Simulation summary

We ran r2SCAN molecular dynamics on the Sb PKA in GaSb (gallium antimonide) (F4̄3m) (primary knock-on atom with 4 bonds to Ga, given 14.3 eV of kinetic energy along [-0.2 -1 -0.57], 29° from head-on with a bonded neighbor, aimed 1.3 Å wide of the Ga atom 2.3 Å ahead, one 144-atom simulation at 0 K) and found that its elapsed time t at peak PE is 250.6 fs, its distance between the recoiling atom and its original site at the time of maximum PE is 2.79 Å, its minimum Ga–Ga distance reached in the cell is 2.56 Å, its shortest Ga-Sb interatomic distance in the supercell during the trajectory is 1.99 Å and its minimum Sb–Sb distance reached in the cell is 2.60 Å.
We ran HSE06 ΔSCF on r2SCAN geometries on an O atom (neighbours Ga at 1.86 Å (which has 4 O), Ga at 1.89 Å (4 O), Zn at 1.99 Å (4 O); 2.47 Å from the defect) at an O vacancy (charge +2; the missing O was bonded to 2 Ga and 1 Zn; nearest metals Zn at 2.1 Å, Ga at 2.4 Å, Ga at 2.6 Å, Ga at 2.9 Å and Ga at 3.2 Å) in amorphous oxide of Ga and Zn in the atomic ratio 5:1 (remark: not checked against measurements; a learned potential made the glass; without the cell's charged background, about 0.2 eV higher per unit of positive charge) and found that its core-electron binding energy shift ΔCEBE of O 1s from the O mean in the defect-free film is 0.48 eV.
When cubic rocksalt (B1) ZnO with 33.3% manganese substitution on the cation sublattice (zero stress, one Zn₃₂Mn₁₆O₄₈ special quasirandom structure (SQS)) is calculated with HSE06 on r2SCAN+rVV10 geometries (remark: the same calculation in r2SCAN+rVV10 missed its lab check; an electronic state is unsure; a structure has almost no gap, so the k-mesh may be too coarse), the energy relative to the wurtzite phase is 178.1 meV per formula unit.
When chlorine substituting for phosphorus in zinc-blende boron phosphide is calculated with HSE06 (remark: unreliable, as a larger cell changes the relaxation energy greatly), the relaxation energy E_rel (electron capture, initial charge +2) is 0.21 eV.
When CH₂CH₂OH on PF₃-precovered Ru(0001) (2.9 PF₃/nm²) (surface cell area 1.02 nm²) is calculated with optB88-vdW//rev-vdW-DF2 (remark: the same calculation in rev-vdW-DF2 missed its lab check on clean surfaces), the formation energy E_f with respect to gaseous CH₄, H₂O and H₂ is 1.04 eV and the adsorption energy relative to that on the clean surface (positive = destabilized) is -0.18 eV.
We ran HSE06 ΔSCF on r2SCAN+rVV10 geometries on a Cl atom (in Cl2Mo; bonded to Mo; Cl-Mo 2.27 Å) of the adsorbed product of the step O-H* + (O)2MoCl3* → (O)3MoCl2* + HCl (earlier: MoCl5 binds at O-H and loses Cl as HCl, then the grafted group loses Cl as HCl to another O-H) on OH-terminated amorphous SiO₂ (4.1 OH nm⁻²) (adsorbed at an areal density of 0.69/nm²) (remark: its lab check passed, but had no case like this; one small patch, and a learned potential made the glass; the surface is metastable, as it has a lower form; the product may have lower forms) and found that its binding energy Eb of the chlorine 2p3/2 level with respect to the vacuum level of the surface without adsorbates (calibrated to one measured line) is 204.88 eV.
We ran r2SCAN on HSE06 geometries on silicon substituting for aluminum next to silicon substituting for aluminum in α-alumina (charge -1, spin 1/2, about C3 symmetry, nucleus: Al with 6 O at 1.84 to 2.01 Å, 4.37 Å from the atom with the most spin, mean of 3 alike) (remark: this charge is never the stable one) and found that its ²⁷Al CQ is 2.95 MHz and its Voronoi spin population of the atom is 0.003 electrons.
We ran r2SCAN+rVV10 on monoclinic (P21/c) Hf0.75Zr0.25O2 with Mg on 3.12% of the cation sites and compensating vacancies on 1.56% of the O sites (stress-free, one quasi-random Hf23Zr8MgO63 cell) and found that its monoclinic angle β is 99.3 deg and its volume per cation site is 34.44 Å³.
When Mo(HBr)(NH)Br₃* → Mo(NH)Br₃* + HBr* on the Mo/N-terminated β-Mo₂N(001) surface is calculated with harmonic transition-state theory on r2SCAN+rVV10//rev-vdW-DF2 (remark: the same calculation in rev-vdW-DF2 missed its lab check on barriers), the log₁₀ of the forward rate constant kf (s⁻¹) at 200 °C is 4.8, the log₁₀ of the forward rate constant kf (s⁻¹) at 300 °C is 6.3 and the log₁₀ of the forward rate constant kf (s⁻¹) at 400 °C is 7.4.
We ran LDA on PBEsol geometries on carbon atoms inserted at random interstitial positions in NiSi (nickel monosilicide) (Pnma) (concentration of 12.0 per 100 lattice sites, starting from the MLIP-selected site) (remark: the interstitials may not be on their most stable site; the lattice partly rebuilt itself on relaxing; a cell changed shape, which a film might not allow) and found that its ΔE/interstitial, DFT-search starting site minus original starting site is -0.04 eV.
We ran PBEsol on rescaled r2SCAN geometries on a free-standing 1.34 nm diameter [0001] nanowire of TaN (P-6m2) (38 atoms per repeat, as Ta19N19) (remark: this method missed its lab check on elements' work functions) and found that its WF is 4.84 eV.
We ran HSE06 on tungsten substituting for aluminum in AlN (aluminum nitride) (charge 0, spin 3/2, about Cs symmetry, nucleus: Al with 4 N at 1.87 to 1.90 Å, 3.18 Å from the atom with the most spin, mean of 2 alike) (remark: the ground state is unsure; the isotropic part lacks core polarization) and found that its smallest-magnitude principal value of the ²⁷Al hyperfine tensor is 11.2 MHz, its intermediate-magnitude principal value of the ²⁷Al hyperfine tensor is 11.6 MHz and its ²⁷Al principal hyperfine constant Aii (largest in magnitude) is 14.1 MHz.
When the product complex of the gas-phase ligand exchange SiH3N(CH3)2 + In(CH3)3 → SiH2(CH3)(N(CH3)2) + InH(CH3)2 (spin-zero state) is calculated with ωB97M-V//ωB97X-D3(BJ) (remark: not checked against measurements), the enthalpy at 298 K with respect to the infinitely separated reactants is -99.2 kJ/mol.
When Co(iPr-dad)2 adsorbed on Co/Si-terminated CoSi(100) precovered with 14.1 Si per nm² (1.56 nm² cell, iPr-dad: 1,4-diisopropyl-1,4-diazabutadiene) is calculated with optB88-vdW//rev-vdW-DF2 (remark: the same calculation in rev-vdW-DF2 missed its lab check on clean surfaces; the surface itself rearranges), the E_ads (negative if bound) is -2.04 eV and the adsorption energy relative to that on the clean surface (positive = destabilized) is 0.25 eV.
We ran binary-encounter-Bethe (BEB) theory on G0W0 levels//ωB97X-D3(BJ) on gaseous MoCp2(OH)2 (name: bis(cyclopentadienyl)dihydroxomolybdenum) (remark: not checked against measurements) and found that its maximum total electron-impact ionization cross section is 35.4 Å² and its E(σ_max) for electron-impact ionization is 74 eV.
We ran HSE06 on interstitial H in amorphous In-Sc-O with an In/Sc atomic ratio of 5/1 (site mean) (remark: a learned potential made the glass; not checked against measurements; some of its traps are shallow in r2SCAN, and may ionise in a larger cell) and found that its E(OH beside 2 trapped e⁻) − E(hydride) at charge -1 is -0.40 eV.
When vacancy-mediated germanium diffusion in NbN (niobium nitride) (P6̄m2) (Nb-substitutional, in a pair with V_Nb, rich limits at Δμi = 0 or zero vacancy formation energy, whichever is reached first, without other compounds) is calculated with RPBE on r2SCAN geometries (remark: the same calculation in r2SCAN missed its lab check; diffusion in real samples may be far faster), the Nb-rich activation energy for diffusion via equilibrium vacancies is 5.08 eV and the N-rich activation energy for diffusion via equilibrium vacancies is 3.17 eV.
When tin substituting for tellurium in Bi₃SbTe₆ (R3̄m) (chemically ordered alloy, 6c position with a first shell of 3 Bi at a mean radius of 3.07 Å) is calculated with HSE06 (remark: a charge may not be stable; a further charge may be stable; this method missed its lab check), the highest stable charge state is 4 e.
When the reactant complex of the gas-phase protolysis Pt(CH3)2(cod) + HBr → Pt(CH3)(cod)Br + CH4 (singlet; cod: 1,5-cyclooctadiene) is calculated with ωB97X-D3(BJ), the S_rel (298 K, 1 bar, separated reactants as zero) is -130.9 J/(mol K), the Pt···H separation in the additional bonding contact between the reactants is 2.16 Å, the Mayer bond index of the additional Pt–H bond joining the two reactants is 0.12 and the net Hirshfeld charge on the first reactant moiety is 0.08 e.
We ran HSE06 on r2SCAN geometries on a Zn atom (with a share of the trapped electrons; neighbours O at 1.90 and 2.13 Å; nearest metal Zn at 2.38 Å; 1.71 Å from the defect) at an O vacancy with one H 4.0 Å away (charge -1; as H on metal; the missing O was bonded to 1 Ga and 2 Zn; the metals nearest to the vacant site are Zn at 1.4 Å, Zn at 1.7 Å, Ga at 2.1 Å, Ga at 3.1 Å and Zn at 3.2 Å) in amorphous oxide of Ga and Zn in the atomic ratio 1:2 (remark: such values missed their lab check; a learned potential made the glass; metals trap two of the electrons, and in HSE06 such forms are almost never as stable as charge +1; the sign means little, as η is near 1) and found that its ⁶⁷Zn quadrupole coupling C_Q (eQV_zz/h) is 42.1 MHz and its EFG asymmetry parameter η is 0.97.
When a tantalum interstitial defect in cubic boron arsenide (q = +1) is calculated with HSE06 (partly with r2SCAN force constants) + T-matrix (remark: not checked against measurements; from a small supercell, whose images affect the defect strongly), the first (lowest) phonon-scattering resonance frequency, from phase shifts, whether sharp or broad is 2.4 THz.
When the ligand-exchange pathway from ZrCl₄ + BBr₃ to ZrBrCl₃ + BBr₂Cl in the gas phase is calculated with ωB97M-V//ωB97X-D3(BJ) (remark: not checked against measurements), the enthalpy of the singlet transition state for step 2 of 2 relative to the separated reactants at 298 K is -3.9 kJ/mol.
We ran r2SCAN on vacancy-mediated beryllium diffusion in ZrSi₂ (zirconium disilicide) (Cmcm) (Si-site substitution with a V_Si partner, c < a < b setting) and found that its beryllium Bader net charge in the minimum-energy state is 0.75 e, its m_Be, lowest-energy state is 0 Bohr magnetons, its ground-state relaxation volume is -8.6 Å³, its closest Be-Si contact in the lowest-energy structure is 2.20 Å and its closest Be-Zr contact in the lowest-energy structure is 2.74 Å.
We ran DD-r2SCAN on gallium substituting for indium next to an indium monovacancy in bixbyite indium oxide (In sites with 6 O ligands, mean bond length 2.18 Å, and 6 O ligands, mean bond length 2.19 Å, net spin moment 1 μB when the charge is -2 and 0 μB when it is -3, metastable geometry at charge -2) (remark: one charge is never the lowest (negative U); the host also self-traps holes; such values missed their lab check) and found that its vertical transition energy for radiative hole capture, initial charge state -3 is 1.17 eV.
When La on Hf's site next to interstitial Li in monoclinic HfO2 (P21/c) (in its lowest form at each charge) is calculated with HSE06 (remark: not checked against measurements), the lowest eigenvalue of the elastic dipole tensor in charge state 0 (positive for lattice expansion) is 18.6 eV, the second-largest principal component of the elastic dipole tensor for charge state 0 (positive if the defect expands the lattice) is 23.8 eV and the maximum eigenvalue of the elastic dipole tensor Pij for q = 0 (positive = expansive) is 30.2 eV.
We ran harmonic transition-state theory on rev-vdW-DF2 on the reaction MoO2(acac)2* → MoO2(acac)* + acac* on Mo(110) precovered with 9.1 O per nm² (1.75 nm² cell, acac: acetylacetonate) (remark: this method missed its lab check on clean surfaces' barriers; the barrier may be too high, as the path starts above the reactants' lowest state; DFT didn't follow the whole path; may be too fast, as any rise to the separated fragments isn't counted) and found that its log₁₀ of the forward rate constant kf (s⁻¹) at 200 °C is 2.0, its log₁₀ of the forward rate constant kf (s⁻¹) at 300 °C is 4.2, its log₁₀ of the forward rate constant kf (s⁻¹) at 400 °C is 5.7 and its decadic logarithm of the reactive sticking coefficient at 300 °C in the absence of blocking by the layer is 0.0.
We ran optB88-vdW//rev-vdW-DF2 on the surface reaction Si₃H₈_ad → SiH₃SiHSiH₃_ad + H_ad on Si-terminated MoSi₂(112) (tetragonal phase) in the presence of 6.5 coadsorbed Br per nm² (surface cell area 1.24 nm²) (remark: the same calculation in rev-vdW-DF2 missed its lab check on clean surfaces' barriers; the surface itself rearranges; the layer rearranges into a higher form than its reference, and a lower one may exist; the layer has a lower arrangement that the search missed) and found that its Ea of the reverse step, with the products adsorbed apart as the reference is 1.22 eV.
When beryllium substituting for gallium next to hafnium substituting for gallium in beta-gallium oxide (C2/m) (0 charge state, on two gallium sites, the first with 6 oxygen neighbors at 1.94–2.08 Å, the second with 4 at 1.84–1.87 Å) is calculated with r2SCAN, the Bader charge of one O atom 2.8 Å from the defect center is -1.40 e, the Bader charge of one O atom 2.9 Å from the defect center is -1.41 e, the q_Bader(O) averaged over 2 atoms 3.1 Å from the defect center is -1.33 e, the Bader charge of one O atom 3.8 Å from the defect center is -1.33 e, the q_Bader(Ga) averaged over 2 atoms 3.9 Å from the defect center is 1.91 e and the Bader charge of one Ga atom 4.1 Å from the defect center is 1.99 e.
When interstitial Cl at the perfect 60° dislocation in Si (Fd-3m) (Burgers vector 1/2⟨110⟩, line along ⟨110⟩, glide plane (111), core structure: glide set, with a 5/7 ring and its core atoms paired along the line, one defect per 15.4 Å of line) is calculated with r2SCAN, the nearest-neighbour distance of Cl in the bulk, charge state +1 is 2.14 Å and the Lowdin charge of Cl, bulk defect in charge state +1 is 0.00 e.
We ran PBEsol on AlN in the zinc blende structure with As on 4.17% of anion sites (Al₄₈N₄₆As₂ cell at its equilibrium lattice parameters) (remark: not checked against measurements) and found that its energy relative to the wurtzite phase is 51.6 meV per formula unit.
When the aqueous cleavage of the Si-N bond of Si(OH)F2-NHSiH3 (a cluster model of silicon nitride) by two HF (3 further explicit waters, etchant at 1 mol/L, its parts already together, associative path) is calculated with ωB97M-V/C-PCM//B3LYP-D4 (remark: this method missed its lab check; the change with temperature is unreliable; ωB97M-V's Si-N barriers are far below those from measured etch rates), the common logarithm of the transition-state theory (TST) rate per bond per second with 1 molar pre-associated etchant at 80 °C is 3.9.
We ran HSE06 on Ru on Ti's site in rutile TiO2 (P42/mnm) (charge +2, spin 1, about C2 symmetry) and found that its combined contribution of all oxygen atoms to the net spin magnetisation is 0.58 electrons, its combined contribution of all ruthenium atoms to the net spin magnetisation is 1.39 electrons and its combined contribution of all titanium atoms to the net spin magnetisation is 0.04 electrons.